{"formula": "Mo(CH2CHCH2) adsorbed on the Mo (111) facet", "xc": "rev-vdW-DF2", "shortest Mo_ads–Mo_surf distance [Å]": 2.54, "d_min(C–Mo), adsorbate C to surface Mo [Å]": 2.45, "length of the longest Mo-C bond within the adsorbed species [Å]": 2.35, "length of the longest C-H bond within the adsorbed species [Å]": 1.11, "d(C–C) in the adsorbate [Å]": 1.45}
{"formula": "Mo/N-terminated β-Mo2N(001) with adsorbed Mo(NH2)(HF)F3", "xc": "rev-vdW-DF2", "shortest Mo_ads–Mo_surf distance [Å]": 2.76, "d_min(F–Mo), adsorbate F to surface Mo [Å]": 2.12, "d_min(N–Mo), adsorbate N to surface Mo [Å]": 2.15, "length of the longest Mo-F bond within the adsorbed species [Å]": 2.46, "internal F-H bond length of the adsorbate [Å]": 0.95, "internal Mo-N bond length of the adsorbate [Å]": 2.06}